First-principles data

formula	case	method	remark	energy of the activated complex relative to the reactant in the gas phase [eV]
reaction IrCp(CO)2* → Ir(CO)2* + (Cp)* on Ir(211) precovered with 7.7 CO per nm²	1.82 nm² cell	rev-vdW-DF2	this method missed its lab check on clean surfaces' barriers; the saddle has no imaginary mode on a rigid slab	-2.86